DFT results

| Formula | Symmetry | System | Method | Work function [eV] |
|---|---|---|---|---|
| In₃AgRh₂Y₃ | P6̄2m | (101̄0) slab, outermost layer In, subsurface Rh | r²SCAN | 4.03 |
| CoFe₇ | C2/m | (001) slab, outermost layer Fe, subsurface Fe and Co | r²SCAN | 3.86 |
| La6As5Te | C2/m | (010) surface, ending in 2 As over 2 La | r2SCAN+rVV10 | 3.19 |
| Ag₃RuSc₂ | P4/mmm | (100) slab, outermost layer half a plane of Sc₂Ag, subsurface RuAg₂ | r²SCAN | 3.17 |
| AlAg₃Ca₃ | C2/m | (100) slab, outermost layer Ca, subsurface Ag | r²SCAN | 2.88 |
| SnInMg₂Ba | P4/nmm | (001) slab, outermost layer Ba, subsurface Sn | r²SCAN | 1.79 |
| Ru₃Ta | R3̄m | (101̄1) slab, outermost layer half a plane of Ru, subsurface 2 Ru and TaRu | r²SCAN | 4.56 |
| Ge2Te2S | Cmc21 | (001) surface, ending in Te (out of TeS) over Ge | r2SCAN+rVV10 | 4.87 |
| Ag₂PdCa₃ | P4/mmm | (001) slab, outermost layer Ca, subsurface Pd | r²SCAN | 2.81 |
| HoPd2Ge2 | I4/mmm | (101) surface, ending in Ho over Pd | r²SCAN | 2.84 |
| Rh₈Sr₃B₆ | Fmmm | (111) slab, outermost layer Rh, subsurface Sr | r²SCAN | 3.24 |
| Hf₆N₅ | C2/m | (131) slab, outermost layer Hf₆N₅, subsurface Hf₆N₅ | r²SCAN | 2.61 |